DFT results

| crystal | symmetry | theory | cell volume per atom [Å³/atom] |
|---|---|---|---|
| Hf2NiGe2PS | P-3m1 | r²SCAN | 18.8 |